DFT results

Ti4NiAl7 (#71), neutral B interstitial (B(i)), simulation box of 36 atoms by r2SCAN => DOS near EF (about ±0.4 eV) 0.487 states/eV per atom
VWRu6 (P-6m2), neutral Ru vacancy (site 1 of 2), 24-atom cell by HSEsol => DOS near EF (about ±0.4 eV) 0.751 states/eV per atom